Simulation summary

Crystal	Space group	System	Method	Quadrupole coupling eQVzz/h of ⁶⁷Zn [MHz]	Net spin on the atom (in its Voronoi cell) [electrons]
wurtzite ZnO	P63mc	F on O's site next to a vacancy of Zn, charge +1, spin 1, about Cs symmetry, nucleus: Zn with 4 O at 1.94 to 2.01 Å, 2.01 Å from the atom with the most spin, mean of 2 alike, the lower in isotropic coupling's size of 2 such	PBEsol on HSE06 geometries	8.43	0.019